First-principles data

crystal; symmetry; method; result
wurtzite-stannite Ag₂HgSnSe₄; -; hybrid DFT (HSE06); calculated smallest direct gap 0.464 eV
NaMoIn₂F₆; No. 225; MACE-MPA-0 (machine-learned potential); volume 18.1 Å³/atom